Ru(0001)-(1×1)-H with H in all fcc hollows, C atom (in a molecule with no bond to the surface; bonded to 3 H and N; one of 6 alike) of intact adsorbed HfCp(NMe2)3, adsorbed at an areal density of 0.99/nm²; r2SCAN on r2SCAN+rVV10 geometries (remark: at best metastable, as a reacted form is lower); initial-state Bader charge of C (no core hole): 0.33 e; QTAIM charge of C in the presence of the core hole, including the hole's charge: -0.75 e; increase in the adsorbate's Bader electron population with the core hole (an overestimate of the charge transfer): 0.31
cubic diamond (carbon), N_C-Be_C pair, charge -1, atom: Be with 3 C at 1.64 Å and 1 N at 1.65 Å, part of the defect; HSE06 ΔSCF on r2SCAN geometries (remark: such values missed their lab check, which had only other elements; one k-point can split like atoms by about 0.3 eV); Be 1s core-level binding energy shift relative to substitutional Be on the C site in charge state -2: 2.02 eV
interstitially incorporated Ni in amorphous Zn2SiO4, EF halfway between the valence and conduction band edges; PBEsol on r2SCAN geometries (remark: not checked against measurements; a learned potential made the glass); most stable charge state: 2 e
titanium disilicide (#63), V_Ti-C_i pair, in a hole beside the vacant site; r2SCAN + defect scattering theory (remark: not checked against measurements); average residual resistivity per at.% over crystal directions, dilute limit: 89.4 μΩ cm per at.%; Δρ0,a/c in the dilute limit: 69.9 μΩ cm per at.%; b-axis residual resistivity per atomic percent in the dilute limit: 149 μΩ cm per at.%; c-axis residual resistivity per atomic percent in the dilute limit: 48.9 μΩ cm per at.%